Simulation summary

crystal; space group; functional; real dielectric function ε_1(633 nm); imaginary permittivity ε″ at 633 nm
AgMg2Pt2Sc5; #127; DFT (r2SCAN); -2.3; 15